DFT results

* free pair of neutral argon and potassium atoms, different orbitals for different spins, lowest state found: scalar-relativistic r2SCAN total spin squared ⟨S²⟩ at an interatomic distance of 1 Å 1.23, total spin squared ⟨S²⟩ at an interatomic distance of 1.1 Å 0.75, total spin squared ⟨S²⟩ at an interatomic distance of 1.2 Å 0.79, total spin squared ⟨S²⟩ at an interatomic distance of 1.3 Å 0.76, total spin squared ⟨S²⟩ at an interatomic distance of 1.4 Å 0.75, total spin squared ⟨S²⟩ at an interatomic distance of 1.5 Å 0.75